Simulation summary

Crystal	Space group	Theory	Remark	ΔH_mix relative to Na4B2O5 (C2/c) and Li4B2O5 (C2/c) [meV/atom]
Li2Na2B2O5	No. 1	r2SCAN meta-GGA	doubtful: it includes the strain energy of another functional's geometry	11.25